Calculated properties

bare Ni(111) slab, surface Ni atom (bonded to H and 9 Ni, and to C of the adsorbate; level with the adsorbate-free surface's top heavy atom; one of 2 alike) beside the adsorbed product of the step ZnEt2 → ZnEt* + Et*, adsorbed at an areal density of 1.20/nm²
functional: r2SCAN+rVV10
remark: the product may have lower forms
bond length Ni-H: 1.84 Å
shortest bond length Ni-Ni: 2.43 Å
longest bond length Ni-Ni: 2.51 Å
bond length Ni-C (to the adsorbate): 2.17 Å